First-principles data

reaction Ir(hfac)(CO)2(g) + 15/4 O2(g) → Ir(s) + 5/2 CF2O(g) + 9/2 CO2(g) + HF(g), hfac: hexafluoroacetylacetonate
functional: ωB97M(2) with measured sublimation enthalpies
remark: the same calculation in ωB97M-V missed its lab check
reaction enthalpy at 298 K: -16.52 eV